Calculated properties

1. CsP2 (space group P2_1/m): PBEsol magnetic moment 0.00 μB/atom
2. CaMgMo3O8 (space group P63mc): r2SCAN magnetic moment 0.00 μB/atom
3. GaTeCl (space group Pnnm): optB86b-vdW magnetic moment 0.00 μB/atom
4. Ga(NH3)H3 (space group R3m): r2SCAN+rVV10 magnetic moment 0.00 μB/atom
5. PdIn2Sn2 (space group P4bm): PBE magnetic moment 0.00 μB/atom
6. TiNb16Cu (space group P-31m): r2SCAN (remark: the magnetic order is undecided) magnetic moment 0.06 μB/atom
7. Li5NBr2 (space group P4/mmm): r2SCAN+rVV10 magnetic moment 0.00 μB/atom
8. RbUO3Cl (space group P2_1/m): r2SCAN magnetic moment 0.00 μB/atom
9. LiSnP (space group R-3m): r2SCAN+rVV10 magnetic moment 0.00 μB/atom
10. K2NiF4-type Ba2ZrO4: HSE06+D3 magnetic moment 0.00 μB/atom
11. LiTi2Al3 (space group Cmmm): r2SCAN (remark: the magnetic order is undecided) magnetic moment 0.00 μB/atom
12. YRhGe2 (space group Immm): r2SCAN magnetic moment 0.00 μB/atom